Computed values

According to r2SCAN0, MgGa2SiO6 (space group #146) has a strong-absorption onset (α = 10 μm⁻¹) of 7.616 eV, a 589 nm reflectivity of 7.259 %, a 589 nm refractive index of 1.738, an extinction coefficient κ (λ = 589 nm) of 0.000, a 193 nm refractive index of 1.919 and an extinction coefficient κ (λ = 193 nm) of 0.000.